Simulation summary

SCAN gives Zn2LiGaSe4 (space group Amm2) a calculated energy gap of 0.53 eV.